compound; case; functional; mean bond length ⟨r⟩ of the stretching bonds [Å]
alpha-cristobalite SiO2 (101) surface carrying 4.9 × 10¹⁴ single silanols/cm²; band of the Si-O stretch of O bonded to Hf and Si (one mode per cell) at the reacting site before the step O-Hf(C5H5)(OH)2* + H2O → O-Hf(OH)3* + CpH (earlier: HfCp(NMe2)3 binds at O-H and loses NMe2 as HNMe2, then H2O replaces the grafted group's NMe2 with OH, releasing HNMe2 (twice)), 1.6 nm² cell; rev-vdW-DF2; 1.611